We ran r²SCAN on Gd2B4O9 (space group P-1) and found that its average phonon frequency of the Gd atoms is 134 cm⁻¹, its average phonon frequency of the B atoms is 858 cm⁻¹ and its average phonon frequency of the O atoms is 552 cm⁻¹.

When Na1 Rb3 S6 Th2 (space group C2/m) is calculated with r²SCAN+rVV10, the average phonon frequency of the Rb atoms is 81 cm⁻¹, the average phonon frequency of the Na atoms is 134 cm⁻¹, the average phonon frequency of the Th atoms is 102 cm⁻¹ and the average phonon frequency of the S atoms is 204 cm⁻¹.

When Mo1 O11 P3 Si1 (space group R-3c) is calculated with r²SCAN+U, the average phonon frequency of the Mo atoms is 227 cm⁻¹, the average phonon frequency of the Si atoms is 606 cm⁻¹, the average phonon frequency of the P atoms is 649 cm⁻¹ and the average phonon frequency of the O atoms is 542 cm⁻¹.

When Mo5Ge3 (space group I4/mcm) is calculated with r²SCAN, the average phonon frequency of the Mo atoms is 174 cm⁻¹ and the average phonon frequency of the Ge atoms is 203 cm⁻¹.

We ran r²SCAN on NaCl-type LuN and found that its average phonon frequency of the Lu atoms is 139 cm⁻¹ and its average phonon frequency of the N atoms is 445 cm⁻¹.

When Ag1 B1 O4 Zn2 (space group I-42m) is calculated with r²SCAN, the average phonon frequency of the Ag atoms is 97 cm⁻¹, the average phonon frequency of the Zn atoms is 176 cm⁻¹, the average phonon frequency of the B atoms is 793 cm⁻¹ and the average phonon frequency of the O atoms is 495 cm⁻¹.

When NbO2 (space group P-1) is calculated with r²SCAN, the average phonon frequency of the Nb atoms is 228 cm⁻¹ and the average phonon frequency of the O atoms is 433 cm⁻¹.

We ran r²SCAN on Cu1 N1 O3 (space group R-3c) and found that its average phonon frequency of the Cu atoms is 114 cm⁻¹, its average phonon frequency of the N atoms is 846 cm⁻¹ and its average phonon frequency of the O atoms is 464 cm⁻¹.

When CuHg2BSe4 (space group I-4) is calculated with r²SCAN, the average phonon wavenumber is 173 cm⁻¹, the first-moment Debye temperature is 332 K, the largest phonon DOS gap is 274 cm⁻¹, the zero-point vibrational energy (ZPVE) is 32.2 meV per atom and the specific heat at constant volume at 298 K is 0.232 J/g·K.

We ran r²SCAN on As3 Ca3 Ga1 (space group Pnma) and found that its average phonon frequency of the Ca atoms is 168 cm⁻¹, its average phonon frequency of the Ga atoms is 155 cm⁻¹ and its average phonon frequency of the As atoms is 142 cm⁻¹.

We ran r²SCAN on Ag1 Cu2 S4 Sb1 (space group I-42m) and found that its average phonon wavenumber is 175 cm⁻¹, its first-moment Debye temperature is 335 K, its largest phonon DOS gap is 67 cm⁻¹, its zero-point vibrational energy (ZPVE) is 32.5 meV per atom and its specific heat at constant volume at 298 K is 0.382 J/g·K.

When Al2 S3 Se1 Zn1 (space group P1) is calculated with r²SCAN, the average phonon frequency of the Zn atoms is 144 cm⁻¹, the average phonon frequency of the Al atoms is 329 cm⁻¹, the average phonon frequency of the Se atoms is 157 cm⁻¹ and the average phonon frequency of the S atoms is 263 cm⁻¹.